ordered In₁.₅Al₀.₅S₃ (R3); MACE-MPA-0 (machine-learned potential); C44: 20.20 GPa; Poisson's ratio (Voigt–Reuss–Hill average): 0.351; longitudinal wave speed c_L in a polycrystal: 5.047 km s⁻¹; transverse elastic wave velocity in the polycrystal: 2.418 km s⁻¹; Debye temperature derived from elastic moduli: 292.0 K
ZrCu2Ga (P4/mmm); PET-OMAD-S (machine-learned potential); C44: 60.52 GPa; Poisson's ratio (Voigt–Reuss–Hill average): 0.337; longitudinal wave speed c_L in a polycrystal: 4.986 km s⁻¹; transverse elastic wave velocity in the polycrystal: 2.475 km s⁻¹; Debye temperature derived from elastic moduli: 334.5 K